DFT results

| Crystal | Symmetry | Functional | Result |
|---|---|---|---|
| PbSn<sub>2</sub>S<sub>2</sub>I<sub>2</sub> | C2/m, #12 | HSEsol | calculated minimum direct band gap 1.67 eV; volumetric mass density 5.32 g/cm^3 |
| Li<sub>5</sub>CrCl<sub>8</sub> | Cmmm, #65 | r²SCAN+U | calculated minimum direct band gap 3.11 eV |
| LuCuS<sub>2</sub> | R-3m, #166 | HSEsol | calculated minimum direct band gap 2.87 eV; volumetric mass density 7.00 g/cm^3; energy relative to the most stable decomposition products 134 meV atom⁻¹ |
| NaFe2O4 | P2/m | DFT-r2SCAN | calculated minimum direct band gap 0.70 eV |
| Pb<sub>2</sub>O(SeO<sub>4</sub>) | C2/m, #12 | DFT-HSE06 | calculated minimum direct band gap 3.99 eV |
| TlHg<sub>2</sub>SbTe<sub>4</sub> | R-3m, #166 | DFT-HSE06 | calculated minimum direct band gap 1.10 eV |
| S8O | P-1 | r²SCAN+D4 | calculated minimum direct band gap 2.40 eV |
| Mg(SO3F)2·2H2O | P21/c | r²SCAN+rVV10 | calculated minimum direct band gap 6.67 eV |
| Mn<sub>2</sub>F<sub>5</sub> | C2/c, #15 | DFT-r2SCAN | calculated minimum direct band gap 0.55 eV |
| BaCdHf2Se6 | P-31m | DFT-HSE06 | calculated minimum direct band gap 2.13 eV |
| Cs<sub>2</sub>Hg<sub>3</sub>Te<sub>4</sub> | Ibam, #72 | DFT-HSE06 | calculated minimum direct band gap 1.57 eV |
| La<sub>2</sub>O<sub>2</sub>Se | P-3m1, #164 | r²SCAN+rVV10 | calculated minimum direct band gap 2.87 eV |